Computed values

LAK run on cubic Ta2CrRu in Fm-3m, no. 225 finished: density of states within about 0.4 eV of the Fermi level = 0.252 states/eV per atom
r²SCAN run on tetragonal HfMoSi4 in P4/mmm, no. 123, (101) face, t_film = 12.0 Å finished: surface energy = 1.9 J/m2
PET-OMat-S (machine-learned potential) run on rhombohedral TaMo7 in R-3m, no. 166 finished: shear modulus (Hill average) = 104.9 GPa, Young's modulus (Hill average) = 275.0 GPa, elastic constant C11 = 375.0 GPa, elastic constant C12 = 168.2 GPa, elastic constant C13 = 182.9 GPa, elastic constant C33 = 362.9 GPa
MACE-MPA-0 (machine-learned potential) run on trigonal KCdSbCl6 in P312, no. 149, (11-20) face, t_film = 10.3 Å finished: surface energy = 0.1 J/m2
PBEsol+D3(BJ) run on CdHgS2 in Pmc21, (010) surface, 14.3 Å film finished: electron affinity = 5.1 eV
rev-vdW-DF2 run on TiTa4Nb5 in P4/mmm (remark: doubtful: it includes the strain energy of another functional's geometry) finished: formation energy = 0.0 eV/atom
PBEsol run on dysprosium monoselenide, (001) slab, roughly 12 Å in thickness, outermost Dy sites occupied by Y finished: work function = 2.6 eV
PBEsol run on tetragonal Y3Pd2Ga in P4/mmm, no. 123 finished: calculated band gap = 0.0 eV
r²SCAN run on tetragonal CoAgCu5 in I4mm, no. 107, neutral vacant copper site (site 1 of 5), 35 atoms/cell (remark: doubtful: the cells may be in different spin or electronic states, so their differences needn't come from the stated change) finished: density of states within about 0.4 eV of the Fermi level = 0.380 states/eV per atom, spin polarisation near the Fermi level = -28.86 %, net spin moment of the cell = 9.367 μB, largest spin moment on one atom = 1.933 μB
PET-OMat-S (machine-learned potential) run on tetragonal Ba2Ni3PdP8 in P-4m2, no. 115 finished: formation energy = -0.7 eV/atom
PBEsol run on WRh in P4/mmm, (110) surface, 7.7 Å film finished: surface energy = 3.4 J/m2
r²SCAN run on GaAl6Sb7 in R3m finished: calculated widest gap near the Fermi level = 1.047 eV, calculated gap between filled and empty levels = 1.047 eV
r²SCAN run on rhombohedral Sr2CuGa in R3m, no. 160, sodium-on-strontium substitution (site 1 of 2), sublattice concentration 1/14 finished: substitution energy = 0.8 eV
LDA run on hexagonal HfPdNiAl in P-6m2, no. 187, (11-20) face, t_film = 10.4 Å finished: work function = 4.6 eV
HSE06 run on GaAl3N2SbAs in Cm (remark: doubtful: it includes the strain energy of another functional's geometry) finished: energy of mixing from GaAl3N2Sb2 and GaAl3N2As2 in the Cmm2 structure = 58.71 meV/atom
PET-OMat-S (machine-learned potential) run on sodalite-type tetracalcium trialuminate, carbon-on-aluminum substitution, sublattice concentration 1/12 finished: substitution energy = 6.2 eV
HSE06 run on yttrium disilicide, (10-11) slab, roughly 8 Å in thickness, outermost Si sites occupied by Ga finished: work function = 4.1 eV
MACE-MPA-0 (machine-learned potential) run on orthorhombic Ba2Se3 in Cmc21, no. 36, (010) face, t_film = 4.4 Å finished: surface energy = 0.2 J/m2
HSE06 run on trigonal InBP2 in P3m1, no. 156, gallium-on-indium substitution (site 1 of 2), sublattice concentration 1/8 finished: substitution energy = -1.2 eV
WC run on orthorhombic CsPO2H2 in Pnma, no. 62, (100) face, t_film = 12.7 Å finished: electron affinity = 0.8 eV
PBEsol run on orthorhombic Ca2Pd3AuGa4 in C222, no. 21, aluminum-on-gallium substitution (site 2 of 3), sublattice concentration 1/12 finished: lattice constant a = 6.026 Å, lattice constant b = 6.318 Å, lattice constant c = 9.930 Å, mean distance from the doped site to its 4 nearest neighbours = 2.504 Å, change in volume per atom = 0.223 %
HSE06 run on hexagonal CaNiSi2 in P63/mmc, no. 194, (11-20) face, t_film = 7.7 Å finished: calculated band gap = 0.0 eV
HSE12 run on tetragonal MnFeAl in I4mm, no. 107 finished: calculated band gap = 0.0 eV
HSE06+D3 run on monoclinic phosphorus pentasulfide in C2/c, no. 15, arsenic-on-sulfur substitution (site 2 of 3), sublattice concentration 1/40 finished: lattice constant a = 12.65 Å, lattice constant b = 6.602 Å, lattice constant c = 9.705 Å, mean distance from the doped site to its nearest neighbour = 2.250 Å, change in volume per atom = 1.707 %